DFT results

According to r2SCAN, the intrinsic stacking fault (ISF) on (111) in cadmium telluride CdTe [F$\bar{4}$3m, no. 216] (normal strain of −3% across the plane (negative = compressive), σ$_⊥$ held at the resulting value and its work included, one per 51 Å in a periodic cell) (remark: not checked against measurements; a shift away from the gap comes only from the repetition) has a theoretical narrowing of the energy gap E$_g$ of -0.017 eV, a VBM shift relative to the perfect crystal of -0.007 eV and a conduction-band-edge shift with respect to the defect-free crystal, ΔE$_{CBM}$ of 0.010 eV.